rh-diindium trioxide | RPBE (remark: doubtful: it includes the strain energy of another functional's geometry) | enthalpy of formation: -1.39 eV/atom; vs observed: formation enthalpy = -925.92 kJ/mol (α, 298 K)
WMo3Se2Te6 (Pm) | LDA (remark: doubtful: it includes the strain energy of another functional's geometry) | enthalpy of formation: -0.30 eV/atom